Simulation summary

Compound	System	Method	Remark	Result
an As vacancy near the interface of Al2O3 on Ga-terminated GaAs(001)	7.6 Å into the GaAs from interface 1, the upper cation-terminated (001) face of GaAs against Al2O3, at a site bonded to 4 Ga	r²SCAN	one site in one model; shallow levels aren't counted; the defect moves or rebonds away from this site	stable defect charge at EF − EV = 0, with EV that of GaAs 1 e; equilibrium charge state with EF at the conduction band edge of GaAs -3 e
gaseous Mn(CO)4	name: tetracarbonylmanganese	binary-encounter-Bethe (BEB) theory on G0W0 levels//ωB97X-D3(BJ)	not checked against measurements; a ground state's spin is unsure	ionization rate constant Kiz for Maxwellian electrons at Te = 2 eV 7.6e-16 m³/s; ionization rate constant Kiz for Maxwellian electrons at Te = 3 eV 4.1e-15 m³/s; ionization rate constant Kiz for Maxwellian electrons at Te = 5 eV 2.1e-14 m³/s; ionization rate constant Kiz for Maxwellian electrons at Te = 10 eV 1e-13 m³/s
reaction Si(CH3)(N(CH3)2)* → SiN(CH3)2* + CH3* on W(110)	-	RPBE//rev-vdW-DF2	not checked against measurements	surface reaction energy ΔE, each adsorbate in its own cell -0.42 eV
baddeleyite-type hafnium(IV) oxide	tungsten–strontium defect pair (W_Hf–Sr_Hf), charge +1, spin 1/2, about C1 symmetry, nucleus: Hf with 7 O at 2.04 to 2.27 Å, 3.89 Å from the atom with the most spin	PBEsol on HSE06 geometries	this charge is never the stable one	Voronoi atomic spin population ρ 0.007 electrons
(111) surface of germanium with every outermost atom terminated by a single chlorine atom	etch step F(g) → F (on the site's own Ge), with none of the surface's bonds parted (the first reaction of F• near the Ge-Ge back bond of (*Ge)3GeCl), simulation cell of 1.25 nm²	r2SCAN+rVV10	a state is metallic, and so sensitive to the k-mesh; the etchant has already bound at the start; the saddle may be that of another motion	change in surface-normal dipole per cell at the TS vs. the pre-reaction surface (outward positive) -0.09 e Å; Hirshfeld charge on the reacting Ge atom at the transition state 0.17 e; Hirshfeld charge on the reacting F atom at the transition state -0.23 e
CH3N(C)CHCHO(ads) → CH3N(C)CHCO(ads) + H(ads) on the Co(0001) surface	-	RPBE//rev-vdW-DF2	not checked against measurements	surface reaction energy ΔE, each adsorbate in its own cell -0.05 eV
otherwise adsorbate-free β2(2×4) InAs(001)	reaction H2(g) + Cl* → H* + HCl(g) (exchange with a surface group; the molecule's H atom bonds to the surface group's Cl atom, and the rest of the molecule stays on the surface) at a surface In atom at the trench's edge, neighbouring As atom carrying H, lateral cell area 2.96 nm²	transition-state theory on HSE06-D3(BJ)//r2SCAN+rVV10	not checked against measurements; the products lie above the transition state	common logarithm of the barrier-crossing frequency per free site, in s⁻¹, from the gas at 1 Torr and 400 °C -3.9; common logarithm of the barrier-crossing frequency per free site, in s⁻¹, from the gas at 1 Torr and 550 °C -2.6; common logarithm of the barrier-crossing frequency per free site, in s⁻¹, from the gas at 1 Torr and 700 °C -1.7
the reaction SiH3CH3* → SiH2CH3* + H* on Si-terminated tetragonal WSi2(112) precovered with 4.0 N(CH3)2 per nm²	1.24 nm² cell	harmonic transition-state theory on RPBE//rev-vdW-DF2	the reactant is unbound in this method, so this means little	200 °C forward rate constant, log10(k/s⁻¹) -6.3; 300 °C forward rate constant, log10(k/s⁻¹) -3.3; 400 °C forward rate constant, log10(k/s⁻¹) -1.2